First-principles data

NH₂/H-terminated GaN(101̄0) (one NH₂ on each top-layer Ga, one H on each top-layer N), C atom (in C6H6N; bonded to H and 2 C; one of 5 alike) of the adsorbed product of the step NH2* + aniline → NHPh* + NH3, adsorbed at a surface density of 1.01 × 10¹⁴ per cm²; HSE06 ΔSCF on r²SCAN+rVV10 geometries (remark: not checked against measurements; the product may have lower forms); core-level C 1s binding-energy shift (relative to C bonded to H and 2 C in gaseous aniline, C-C 1.39 to 1.40 Å): -1.63 eV
hydroxylated anatase TiO₂(001) slab with 4.7 terminally bound OH per nm² of surface, C atom (bonded to 2 C and N) of intact adsorbed aniline, adsorbed at a surface density of 0.78 × 10¹⁴ per cm²; PBEsol ΔSCF on r²SCAN+rVV10 geometries (remark: not checked against measurements; the real surface's full reconstruction is left out); ΔBE(C 1s) vs. C bonded to N and 2 C in C6H5NH2(g): -0.09 eV
hydroxylated m-ZrO₂(1̄11) at a bridging OH coverage of 4.5 nm⁻², C atom (bonded to 3 H and C; one of 3 alike) of intact adsorbed NEt3, adsorbed at a surface density of 0.75 × 10¹⁴ per cm²; HSE06 ΔSCF on r²SCAN+rVV10 geometries (remark: not checked against measurements); core-level C 1s binding-energy shift (relative to C bonded to 3 H and C in gaseous NEt3): -0.34 eV
amorphous HfO2 with 6.7 F per nm², C atom (bonded to 2 H, C and Zn) of intact adsorbed ZnEt2, coverage 0.84 per nm²; PBEsol ΔSCF on r²SCAN+rVV10 geometries (remark: not checked against measurements; one small patch, and a learned potential made the glass; the surface is metastable, as it has a lower form; a bond of the surface opens); C 1s XPS binding-energy shift relative to C bonded to 2 H, C and Zn in gas-phase DEZn: -0.30 eV
Ir(111) with one fcc-bound O atom per four top-layer Ir atoms (2×2 periodicity), C atom (bonded to 2 H and 2 C) of intact adsorbed CpH, adsorbed at a surface density of 0.98 × 10¹⁴ per cm²; r²SCAN ΔSCF on r²SCAN+rVV10 geometries (remark: not checked against measurements; a bond of the surface opens); core-level C 1s binding-energy shift (relative to C bonded to 2 H and 2 C in gaseous CpH, after adding the adsorbate-free surface's work function): -1.11 eV; initial-state part of the C 1s shift (relative to C bonded to 2 H and 2 C in gaseous CpH, after adding the adsorbate-free surface's work function): 1.34 eV; final-state (screening) part of the C 1s shift (relative to C bonded to 2 H and 2 C in gaseous CpH, after adding the adsorbate-free surface's work function): -2.45 eV
non-crystalline SiO₂ carrying 4.1 OH per nm² of surface, C atom (in C2H5OSb; bonded to 2 H, O and C) of the adsorbed product of the step O-H* + O-Sb(OEt)2* → (O)2Sb(OEt)* + EtOH (earlier: Sb(OEt)3 binds at O-H and loses OEt as EtOH), adsorbed at a surface density of 0.69 × 10¹⁴ per cm²; PBEsol ΔSCF on r²SCAN+rVV10 geometries (remark: not checked against measurements; one small patch, and a learned potential made the glass; the surface is metastable, as it has a lower form; the product may have lower forms; less sure, as electrons probably drifted into a level that the hole pulls down); core-level C 1s binding-energy shift (relative to C bonded to 2 H, O and C in gaseous Sb(OEt)3): -0.04 eV
diamond(100)-2×1, clean, symmetric-dimer model, C atom (bonded to H and 2 C, and to C of the surface; one of 3 alike) of intact adsorbed pyridine, adsorbed at a surface density of 0.99 × 10¹⁴ per cm²; r²SCAN ΔSCF on r²SCAN+rVV10 geometries (remark: not checked against measurements); ΔBE(C 1s) relative to C bonded to H and 2 C in gas-phase pyridine, 3-atom average: -0.25 eV; initial-state part of the C 1s shift (relative to C bonded to H and 2 C in gaseous pyridine, a mean over 3 such atoms): 1.25 eV; final-state (screening) part of the C 1s shift (relative to C bonded to H and 2 C in gaseous pyridine, a mean over 3 such atoms): -1.50 eV
hydroxyl-covered (0001) face of alpha-Al₂O₃ bearing 15.3 bridged OH groups per square nanometre, C atom (in a molecule with no bond to the surface; bonded to H and 2 C; one of 5 alike) of intact adsorbed SiPh(OMe)3, adsorbed at a surface density of 0.73 × 10¹⁴ per cm²; HSE06 ΔSCF on r²SCAN+rVV10 geometries (remark: not checked against measurements); core-level C 1s binding-energy shift (relative to C bonded to H and 2 C in gaseous SiPh(OMe)3, a mean over 5 such atoms): -0.40 eV